Computed values

Crystal & Space group & System & Theory & Remark & Result & lab value \\
\hline
CdSiP$_{2}$ & I-42d & - & vdW-DF-cx & - & theoretical band-gap energy 1.32 eV & band gap 2.2 eV (chalcopyrite, 298 K) \\
MnV$_{3}$O$_{8}$ & Cm & - & DFT (r2SCAN) & - & average volume per atom 11.3 Å³/atom & - \\
CoCu & Pm-3m & - & DFT (LDA) & without LO-TO splitting & ω$_{max}$(Γ) 291 1/cm & - \\
Fe$_{3}$Se$_{4}$ & Fd-3m & - & DFT (r2SCAN) & not the ground state & electronic density of states near the Fermi level (within about 0.4 eV) 0.981 states/eV per atom; degree of spin polarisation around E$_{F}$ -24.09 % & - \\
Cu$_{2}$C$_{2}$N$_{2}$SeS & Pm & - & DFT-PBEsol & - & formation energy 0.23 eV per atom & - \\
Co$_{4}$Rh$_{3}$Ni & P4mm & -2.25% uniaxial strain along [110] & GAM & - & electronic density of states near the Fermi level (within about 0.2 eV) 1.230 states/eV per atom; degree of spin polarisation around E$_{F}$ -41.52 %; max. atomic spin moment m$_{s}$ 1.912 Bohr magnetons & - \\
BiRhBaO$_{6}$ & P-31m & - & DFT (r2SCAN) & - & theoretical band-gap energy 0.00 eV & - \\
Ir$_{7}$Sb & Fm-3m & - & GFN1-xTB (tight binding) & - & lowest zone-centre optic mode frequency (negative when imaginary) 72.73 1/cm & - \\